Computed values

Compound	Symmetry	System	Method	Remark	E_rel (reference: C2 ordering, 50% unlike pairs) [meV/atom]
Cu₂Ga₂S₃Se	No. 7	-	PBE	doubtful: it includes the strain energy of another functional's geometry	0.835
In₃PAs₂	No. 5	C2-ordered, unlike-pair fraction 56%	PET-OMAD-S+D3(BJ) (machine-learned potential)	-	0.835
ZnAl2P2I2	P1	-	rVV10	doubtful: it includes the strain energy of another functional's geometry	9.631